Calculated properties

Within r²SCAN, the vacancy-O pair (V_Si–O_i) in 4H-silicon carbide (Si(h) site, total magnetization 0 μ_B (q = 0) and 1 μ_B (q = -1)) (remark: the same atoms are lower as another defect; the spin is unsure; may be a broken-symmetry spin state; such energies were too low in their lab check) is found to have a vertical photoluminescence energy for electron capture at charge 0 of 0.66 eV, a vertical optical ionization energy, electron to the conduction band, initial charge state -1 of 1.41 eV, a vertical emission energy for radiative capture of a hole by the defect in charge state -1 of 1.20 eV and a vertical hole photoionization energy of the defect in charge state 0 of 1.94 eV.